Computed values

With HSE06, we obtain for Rh on Si's site in 3C-SiC (F-43m) (3C polytype, charge -1, spin 1, about Cs symmetry, nucleus: C with 3 Si at 1.84 to 1.87 Å and 1 Rh at 2.02 Å, 2.02 Å from the atom with the most spin, mean of 2 alike) (remark: the ground state is unsure) an isotropic ¹³C hyperfine coupling constant of 2.44 MHz, a dipolar part of the ¹³C hyperfine interaction, (A∥ − A$_{iso}$)/2 of 4.58 MHz, a Voronoi atomic spin population ρ of 0.119 electrons, an atomic s spin population ρ$_s$ (PAW sphere) of 0.002 electrons and a spin-up minus spin-down p occupation in the atom's PAW sphere of 0.049 electrons.

Calculations on the Be$_{C}$–C$_{i}$ pair in diamond (carbon) (charge -1, spin 1/2, about C1 symmetry, nucleus: C with 4 C at 1.44 to 1.57 Å, 2.26 Å from the atom with the most spin) with r²SCAN on HSE06 geometries (remark: this charge is never the stable one; in a test radical the isotropic part was over 25% off the all-electron value) yield an isotropic ¹³C hyperfine coupling constant of 73.5 MHz and a dipolar part of the ¹³C hyperfine interaction, (A∥ − A$_{iso}$)/2 of 5.77 MHz.

With PBEsol on HSE06 geometries, we obtain for the C$_{O}$–Ga$_{Zr}$ pair in monoclinic zirconia (P2$_1$/c, monoclinic) (charge 0, spin 1/2, on the O site with 3 Zr at a mean 2.09 Å, about C1 symmetry, nucleus: C with 1 O at 1.43 Å, 1 Ga at 1.92 Å and 2 Zr at 2.21 to 2.76 Å, part of the defect and with the most spin) (remark: this charge is never the stable one) an isotropic ¹³C hyperfine coupling constant of 77.6 MHz, a dipolar part of the ¹³C hyperfine interaction, (A∥ − A$_{iso}$)/2 of 60.4 MHz and a Voronoi atomic spin population ρ of 0.661 electrons.

Calculations on the C$_{N}$–Si$_{B}$ pair in h-boron nitride (P6$_3$/mmc, hexagonal) (at the measured lattice, charge +1, spin 1/2, about Cs symmetry, nucleus: C with 2 B at 1.51 Å and 1 Si at 1.74 Å, part of the defect and with the most spin) with r²SCAN on HSE06 geometries (remark: in a test radical the isotropic part was over 25% off the all-electron value) yield an isotropic ¹³C hyperfine coupling constant of 80.6 MHz and a dipolar part of the ¹³C hyperfine interaction, (A∥ − A$_{iso}$)/2 of 59.7 MHz.